Simulation summary

| Crystal | Case | Theory | Remark | C 1s binding energy (referenced to the vacuum level of the adsorbate-free surface, calibrated to one measured line) [eV] |
|---|---|---|---|---|
| clean monoclinic HfO2(001) surface | C atom (in C6H15O3Si; bonded to 3 H and C; one of 3 alike) of reacted Si(OEt)4 (split into C6H15O3Si (on Hf and O) and C2H5O (on Hf)), coverage 0.95 per nm² | r2SCAN ΔSCF on r2SCAN+rVV10 geometries | its lab check passed, but had no case like this; the surface is metastable, as it has a lower form; other products may be lower | 291.08 |
| α-cristobalite SiO2(101) with 2.4 OSiMe3 and 2.4 OH per nm² | C atom (in a molecule with no bond to the surface; bonded to 3 H and N; C-N 1.45 Å; one of 7 alike) of intact adsorbed Sn(NMe2)4, coverage 0.61 per nm² | HSE06 ΔSCF on r2SCAN+rVV10 geometries | its lab check passed, but had no case like this; one of several forms of this termination; at best metastable, as a reacted form is lower | 290.49 |
| bare (0001) face of beta-Si3N4 | C atom (in C3H7O; bonded to 3 H and C; one of 2 alike) of reacted AlMe2(OiPr) (split into Al (on N), 2 × CH3 (on Si) and C3H7O (on Si)), coverage 0.67 per nm² | r2SCAN ΔSCF on r2SCAN+rVV10 geometries | its lab check passed, but had no case like this; the surface is metastable, as it has a lower form; other products may be lower | 289.85 |